adsorbed ZnCl on Ru(0001) with preadsorbed Zn at 15.7 atoms/nm², surface cell area 1.02 nm²
functional: rev-vdW-DF2
d_min(Zn_ads-Zn_surf): 2.59 Å
Zn–Cl bond length in the adsorbate: 2.12 Å